r2SCAN meta-GGA predicts that Ag₂HgSiS₂Se₂ (space group C2, monoclinic) has a hole mass (harmonic mean over directions) of 0.965 m_e.

DFT (PBEsol) gives tetragonal lanthanum vanadate (space group I4₁/amd, tetragonal) (uniaxial strain ∥ [100]: -1%) (remark: doubtful) a hole mass (harmonic mean over directions) of 1.450 m_e.

optB88-vdW predicts that SnC (space group P63mc) (+0.8% uniaxial strain along [11-20]) has a hole mass (harmonic mean over directions) of 0.256 m_e, an energy relative to the unstrained cell of 0.718 meV/atom and a uniaxial stress, positive in tension of 1.726 GPa.

r2SCAN meta-GGA predicts that orthorhombic Bi2Se3 (space group Pnma) (+2.25% shear strain between [010] and [001]) has a hole mass (harmonic mean over directions) of 0.564 m_e, an energy relative to the unstrained cell of 1.008 meV/atom and a shear stress of 0.482 GPa. Measurements on unstrained Bi2Se3 (R-3m) find a hole mass of 0.125 m_e.

r2SCAN meta-GGA predicts that C₁₄H₈S₂ (space group P2₁/c, monoclinic) (remark: doubtful) has a hole mass (harmonic mean over directions) of 5.620 m_e.

WC predicts that Zn₂MoO₄ (space group C2/c, monoclinic) (uniaxial strain ∥ [010]: +2.4%) has a hole mass (harmonic mean over directions) of 0.329 m_e.

r2SCAN meta-GGA predicts that InGaAl₂P₄ (space group R3m, rhombohedral) has a hole mass (harmonic mean over directions) of 0.325 m_e.

r2SCAN meta-GGA gives Na2ScBiSe2S2 (space group P2/m) (+1% biaxial strain in the (001) plane) a hole mass (harmonic mean over directions) of 0.440 m_e, a median energy of the optical transitions of 4.543 eV, an energy relative to the unstrained cell of 1.618 meV/atom and a mean in-plane stress, positive in tension of 1.086 GPa.

DFT (PBEsol) predicts that InSbF₆ (space group R3̄, rhombohedral) (lattice parameters set to InAsF₆ values) (remark: doubtful) has a hole mass (harmonic mean over directions) of 4.234 m_e.

r²SCAN+D3(BJ) gives GaS (space group R-3m) (+2% biaxial strain in the (10-10) plane, other dimensions held) a hole mass (harmonic mean over directions) of 0.522 m_e, an energy relative to the unstrained cell of 4.093 meV/atom and a mean in-plane stress, positive in tension of 1.550 GPa.

SCAN gives Cs2K2HfSe4 (space group C222) (remark: doubtful) a hole mass (harmonic mean over directions) of 4.810 m_e.

r2SCAN meta-GGA predicts that Sr₃Ga₃Ge₂TaO₁₄ (space group P321, trigonal) (remark: doubtful) has a hole mass (harmonic mean over directions) of 3.285 m_e.